Calculated properties

- Sc4AlInN6 (C2): WC (remark: doubtful: it includes the strain energy of another functional's geometry) formation energy -1.49 eV/atom
- Ge2Ga2Te5 (P-3m1): LDA formation energy -0.13 eV/atom
- TaScSrBaO<sub>6</sub> (F-43m): PBE formation energy -3.16 eV/atom
- MgCd2HgTe4 (Cm): RPBE (remark: doubtful: it includes the strain energy of another functional's geometry) formation energy -0.45 eV/atom
- Ba2YTaO6 (Fm-3m): SevenNet-l3i5 (machine-learned potential) formation energy -3.16 eV/atom
- wurtzite ZnTe (P63mc): PBE (remark: doubtful: it includes the strain energy of another functional's geometry) formation energy -0.45 eV/atom [experiment: ZnTe (F-43m): formation enthalpy -28.1 kcal/mol (298 K)]
- InScYN<sub>3</sub> (Pmmm): PBEsol formation energy -1.23 eV/atom
- AlSb (R-3m), two-dimensional crystal, 1 layer: MACE-MPA-0 (machine-learned potential) (remark: doubtful: it includes the strain energy of another functional's geometry) formation energy 0.18 eV/atom
- Os<sub>2</sub>BeSi (Fm-3m): PBEsol formation energy -0.33 eV/atom
- MnCu<sub>2</sub>SiS<sub>4</sub> (Pmn2<sub>1</sub>): r²SCAN formation energy -0.73 eV/atom
- SnCuO<sub>2</sub> (P4mm): PBE+D3(BJ) formation energy -0.79 eV/atom
- Zn<sub>3</sub>Mg<sub>5</sub>S<sub>6</sub>SeTe (Cm): PBE (remark: doubtful: it includes the strain energy of another functional's geometry) formation energy -1.09 eV/atom